Calculated properties

transition-state theory on rev-vdW-DF2//r2SCAN+rVV10 run on (2×1) Si(100) with one hydrogen atom chemisorbed on each atom of the surface dimers, etch step (*Si)2(*SiH)SiF + HF(g) → (*Si)(*SiH)SiF2 + *SiH (HF breaking the Si-Si back bond; biaxially strained by -2%), cell area 1.14 nm² (remark: r2SCAN+rVV10 missed its lab check on barriers) finished: log base 10 of the number of barrier crossings per second per open site from the gas at 25 °C and 1 Torr = -15.3, log base 10 of the number of barrier crossings per second per open site from the gas at 250 °C and 1 Torr = -7.4, log base 10 of the number of barrier crossings per second per open site from the gas at 600 °C and 1 Torr = -3.1, log10 of the elementary-step rate constant in s⁻¹ from the adsorbed state at T = 25 °C = -10.7, log10 of the elementary-step rate constant in s⁻¹ from the adsorbed state at T = 250 °C = -0.7, log10 of the elementary-step rate constant in s⁻¹ from the adsorbed state at T = 600 °C = 4.6
transition-state theory on r2SCAN+rVV10 run on silanol-terminated SiO2(101) in the α-cristobalite structure, α_OH = 4.9 OH/nm² (single silanols only), reaction O-SiCl3* + H → O-SiCl2* + HCl (ligand's removal by a hydrogen atom; following O-H* + SiCl4 → O-SiCl3* + HCl; the grafted Si is bonded to one O of the surface), 1.63 nm² supercell (remark: not checked against measurements) finished: decadic logarithm of the rate per available site in 1/s, from the gas phase over the barrier, at 1 Torr and 100 °C = -1.5, decadic logarithm of the rate per available site in 1/s, from the gas phase over the barrier, at 1 Torr and 200 °C = 0.0, decadic logarithm of the rate per available site in 1/s, from the gas phase over the barrier, at 1 Torr and 300 °C = 1.0, decadic logarithm of the rate per available site in 1/s, from the gas phase over the barrier, at 1 Torr and 400 °C = 1.6